Computed values

According to ωB97M-V//ωB97X-D3(BJ), gaseous PdF(acac) (name: (acetylacetonato)fluoropalladium) (remark: not checked against measurements) has an IE_v of 9.08 eV, an IE_ad of 8.70 eV, a vertical electron affinity EA_v of 1.56 eV, an adiabatic EA of 2.31 eV and an anion vertical detachment energy of 3.09 eV.
At the CCSD(T)//ωB97X-D3(BJ) level, gaseous TiCl3(OAc) (name: (acetato)trichlorotitanium) (remark: not checked against measurements) shows an IE_v of 11.18 eV and an IE_ad of 10.32 eV.
According to r2SCAN-D4//ωB97X-D3(BJ), gaseous MnCp(CO)2(CNMe) (name: dicarbonyl(cyclopentadienyl)(methyl isocyanide)manganese) (remark: not checked against measurements; the double hybrid and the other functionals disagree) has an IE_v of 7.00 eV and an IE_ad of 6.91 eV.
At the B2GP-PLYP-D3(BJ)//ωB97X-D3(BJ) level, gaseous IrCp(CO)(NCMe) (name: (acetonitrile)(carbonyl)(cyclopentadienyl)iridium) (remark: not checked against measurements) shows an IE_v of 7.49 eV, an AIE (cation rearranges) of 6.28 eV and an anion vertical detachment energy of 2.42 eV.
At the B2GP-PLYP-D3(BJ)//ωB97X-D3(BJ) level, gaseous Pt(OH)(dmap) (name: (1-dimethylamino-2-propoxo)(hydroxo)platinum) (remark: not checked against measurements) shows an IE_v of 7.59 eV, an IE_ad of 7.13 eV, a vertical electron affinity EA_v of 0.22 eV and an adiabatic EA of 1.01 eV.
At the CCSD(T)//ωB97X-D3(BJ) level, gaseous HfCpBr2 (name: dibromo(cyclopentadienyl)hafnium) (remark: not checked against measurements) shows an IE_v of 6.76 eV, an IE_ad of 6.71 eV and a vertical electron affinity EA_v of 0.82 eV.
According to CCSD(T)//ωB97X-D3(BJ), gaseous CrOCl4 (name: tetrachlorooxochromium) (remark: not checked against measurements) has an IE_v of 10.78 eV and an adiabatic EA of 5.32 eV.
At the PBE0-D3(BJ)//ωB97X-D3(BJ) level, gaseous Fe(CO)3(thf) (name: tricarbonyl(tetrahydrofuran)iron) (remark: not checked against measurements) shows an IE_v of 6.90 eV, a vertical electron affinity EA_v of 0.21 eV, an adiabatic EA of 0.77 eV and an anion vertical detachment energy of 1.32 eV.
According to PBE0-D3(BJ)//ωB97X-D3(BJ), gaseous Mg(SiMe3)Cl (name: chloro(trimethylsilyl)magnesium) (remark: not checked against measurements) has an IE_v of 8.41 eV, an IE_ad of 7.75 eV, an adiabatic EA of 0.71 eV and an anion vertical detachment energy of 1.31 eV.
At the r2SCAN-D4//ωB97X-D3(BJ) level, gaseous Co(CO)2(NO)(NMe3) (name: dicarbonyl(nitrosyl)(trimethylamine)cobalt) (remark: not checked against measurements) shows an IE_v of 7.43 eV, an IE_ad of 7.23 eV, an AEA (anion consists of loosely bound fragments) of 0.83 eV and a vertical detachment energy (VDE) of the anion as a loosely bound fragment complex of 1.90 eV.
According to CCSD(T)//ωB97X-D3(BJ), gaseous Se(NEtMe)2 (name: bis(ethylmethylamido)selenium) (remark: not checked against measurements) has an IE_v of 7.92 eV.
According to B2GP-PLYP-D3(BJ)//ωB97X-D3(BJ), gaseous As(NH2)(NHtBu)2 (name: aminobis(tert-butylamino)arsine) (remark: not checked against measurements) has an IE_v of 7.61 eV and an IE_ad of 7.24 eV.
According to PBE0-D3(BJ)//ωB97X-D3(BJ), gaseous W(CO)4(NMe3) (name: tetracarbonyl(trimethylamine)tungsten) (remark: not checked against measurements) has an IE_v of 7.35 eV, an AIE (cation rearranges) of 7.11 eV, a vertical electron affinity EA_v of 0.90 eV, an adiabatic EA of 1.29 eV and an anion vertical detachment energy of 1.67 eV.
According to CCSD(T)//ωB97X-D3(BJ), gaseous MnCpF (name: (cyclopentadienyl)fluoromanganese) (remark: not checked against measurements) has an IE_v of 8.57 eV.
At the ωB97M-V//ωB97X-D3(BJ) level, gaseous TaF4(NiPr2) (name: (diisopropylamido)tetrafluorotantalum) (remark: not checked against measurements) shows an IE_v of 9.52 eV, a vertical electron affinity EA_v of 0.10 eV, an adiabatic EA of 0.81 eV and an anion vertical detachment energy of 1.56 eV.
At the ωB97M-V//ωB97X-D3(BJ) level, gaseous LaCl3(CO) (name: carbonyltrichlorolanthanum) (remark: not checked against measurements) shows an IE_v of 11.11 eV, an IE_ad of 10.01 eV, a vertical electron affinity EA_v of 0.60 eV, an adiabatic EA of 1.75 eV and an anion vertical detachment energy of 2.56 eV.